## Co(iPr-dad)2 adsorbed on Co/Si-terminated CoSi(100) precovered with 20.5 Co per nm², 1.56 nm² cell, iPr-dad: 1,4-diisopropyl-1,4-diazabutadiene
rev-vdW-DF2 results
length of the C–H bond in the adsorbed state: 1.20 Å
longest cobalt-nitrogen bond length in the adsorbate: 1.99 Å